Calculated properties

Crystal, Space group, Method, Result
braggite PdPt3S4, -, r2SCAN, nearest neighbours (Pd–S) 2.33 Å; nearest neighbours (Pt–S) 2.33 Å
MnNiAl12, "Amm2, orthorhombic", r2SCAN, nearest neighbours (Mn–Al) 2.45 Å; nearest neighbours (Ni–Al) 2.46 Å
LaCoGa5, P4/mmm, r2SCAN, nearest neighbours (Co–Ga) 2.49 Å; nearest neighbours (La–Ga) 3.04 Å
RbSrMnCl5, "C2/c, monoclinic", r2SCAN+U+rVV10, nearest neighbours (Mn–Cl) 2.37 Å; nearest neighbours (Sr–Cl) 2.77 Å; nearest neighbours (Rb–Cl) 3.15 Å
Ba3Cu4As4, "C2/m, monoclinic", r2SCAN, nearest neighbours (Cu–As) 2.39 Å; nearest neighbours (Ba–Cu) 3.09 Å
AgTeI3, "P1, triclinic", r2SCAN+rVV10, nearest neighbours (Te–I) 2.77 Å; nearest neighbours (Ag–I) 2.79 Å
SrMnAl3, "Pm-3m, cubic", r2SCAN, nearest neighbours (Mn–Al) 2.36 Å; nearest neighbours (Sr–Al) 3.34 Å
Mn2Au5, "C2/m, monoclinic", r2SCAN, nearest neighbours (Au–Au) 2.81 Å; nearest neighbours (Mn–Au) 2.82 Å
Sr2PbPuO6, "P2_1/c, monoclinic", r2SCAN, nearest neighbours (Pu–O) 2.05 Å; nearest neighbours (Pb–O) 2.46 Å; nearest neighbours (Sr–O) 2.48 Å
TiNiZn, P-62m, r2SCAN, nearest neighbours (Ni–Zn) 2.43 Å; nearest neighbours (Ti–Ni) 2.59 Å
Ba2Au3Al4Sn, "P-4m2, tetragonal", r2SCAN, nearest neighbours (Au–Al) 2.62 Å; nearest neighbours (Al–Sn) 2.78 Å; nearest neighbours (Ba–Al) 3.50 Å
Ac3Ni2ScO9, "P-3m1, trigonal", r2SCAN+U, nearest neighbours (Ni–O) 1.93 Å; nearest neighbours (Sc–O) 2.04 Å; nearest neighbours (Ac–O) 2.75 Å
YZnSn, "P6_3/mmc, hexagonal", r2SCAN, nearest neighbours (Zn–Sn) 2.68 Å; nearest neighbours (Y–Zn) 2.95 Å; nearest neighbours (Y–Sn) 3.17 Å
C12H15ClN2OS, "P-1, triclinic", r2SCAN+rVV10, nearest neighbours (H–O) 1.00 Å; nearest neighbours (C–H) 1.08 Å; nearest neighbours (C–N) 1.27 Å; nearest neighbours (C–C) 1.39 Å; nearest neighbours (C–O) 1.39 Å; nearest neighbours (C–Cl) 1.74 Å
Hg3SnSe2F6, "C2/m, monoclinic", r2SCAN, nearest neighbours (Sn–F) 1.98 Å; nearest neighbours (Hg–Se) 2.51 Å
PbSbSe2F, "P4/nmm, tetragonal", r2SCAN+rVV10, nearest neighbours (Sb–Se) 2.53 Å; nearest neighbours (Pb–F) 2.54 Å